First-principles data

formula	space group	method	remark	mixing energy relative to CsNaH2O2 and CsLiH2O2 in the Pm structure [meV atom⁻¹]
Cs2NaLiH4O4	Cm	r²SCAN	doubtful: it includes the strain energy of another functional's geometry	-2.297